r²SCAN + T-matrix and Boltzmann transport gives P incorporated on the Al sublattice (P_Al) in cubic aluminum antimonide (charge +1, 1 unpaired electron, no free-carrier scattering, 1e20 defects/cm³) (remark: this method missed its lab check on dopants that give free carriers; leaves out scattering by the defect's spin or reorientation) a κ_lat at room temperature with the defects modeled as pure mass disorder of 62.4 W/(m K).
r²SCAN+rVV10 gives one Ar atom in amorphous LaAlO3 (at one cell's lowest site, centred 2.12 Å from the nearest atom of the undisturbed glass, closest contact Ar to O 2.85 Å, at rest) (remark: a learned potential made the glass; bonds of the glass change; counted from a lower form of the glass; a structure isn't fully relaxed) a Bader atomic charge Q(Ar) of -0.03 e, a largest shift in position of a host atom of 1.30 Å and a glass-network distortion energy ΔE_dist of 0.32 eV.
r²SCAN on HSE06 geometries predicts that a Sc–Y defect pair (Sc_Hf–Y_Hf) in ordered Hf0.5Zr0.5O2 (space group Pc, #7) (polar orthorhombic phase, Hf and Zr in alternate (001) planes, charge -1, spin 1/2, about C1 symmetry) (remark: this charge is never the stable one) has a net unpaired spin on all hafnium atoms combined of -0.01 electrons, a net unpaired spin on all oxygen atoms combined of 1.03 electrons, a net unpaired spin on all scandium atoms combined of -0.02 electrons, a net unpaired spin on all yttrium atoms combined of 0.00 electrons and a net unpaired spin on all zirconium atoms combined of -0.02 electrons.
LDA predicts that a SrTiO3-based perovskite alloy with 6 Ca on the Sr sublattice and 6 Zr on the Ti sublattice per 8 formula units (one quasi-random cell, stress-free, space group P1, pseudocubic axes a ≤ b ≤ c) (remark: not checked against measurements; the perovskite cell's tilts and polarity may come from its cation order) has an average bond angle at anions shared by neighboring octahedra of 148.4 deg and a maximum lattice angle deviation from 90° of 1.5 deg.
HISS gives an oxygen vacancy (V_O) in the vicinity of the β-Ga2O3(-201)/amorphous Al2O3 interface (5.0 Å into the amorphous Al2O3 from interface 1, at a site bonded to 3 Al, Fermi level at the VBM of β-Ga2O3, against O2 molecules) (remark: one site in one model; not checked against measurements) a defect formation energy in charge state +1 of 1.86 eV and a defect formation energy in charge state 0 of 6.67 eV.
PBEsol ΔSCF on r²SCAN+rVV10 geometries gives a Sn atom (in C6H18N3Sn; bonded to 3 N, and to 2 O of the surface) of the adsorbed product of the step Sn(NMe2)4 → Sn(NMe2)3* + NMe2* on bare monoclinic HfO2(-111) (coverage 0.76 per nm²) (remark: not checked against measurements; the product may have lower forms) a core-level Sn 3d5/2 binding-energy shift relative to Sn bonded to 4 N in gaseous Sn(NMe2)4 of 0.54 eV.
r²SCAN+rVV10 gives the ligand transfer Cl* + CF3COOH → CF3COO* + HCl, which hands CF3COO to a top Mg atom (originally bonded to 5 Cl) on MgCl2(10-14) (1.56 nm² cell) (remark: this method missed its lab check on barriers; a lower path may exist) an activation energy from the adsorbed state of 0.63 eV, an apparent activation barrier relative to the separated reactants of -0.41 eV, a reverse barrier height referenced to the adsorbed products of 0.08 eV and an overall activation barrier including product desorption (maximum energy increase from any state to a subsequent one) of 0.94 eV.
optB88-vdW on rev-vdW-DF2 geometries gives an ordered monolayer of the phosphonic acid C12H11O3P (R-PO(OH)2 → RPO3H* + H*, R = biphenyl-4-yl, H* on a surface anion) on bare rutile SnO2(110) (2.33 molecules per nm², 1 per cell) (remark: this kind of calculation missed its lab check; sensitive to the slab's thickness; such changes were mostly too negative; protons moved, so the layer isn't quite the equation's product; may be far off, as the layer closes the slab's gap) a change in work function after coating, taken as the vacuum-level step with band bending neglected of -0.99 eV.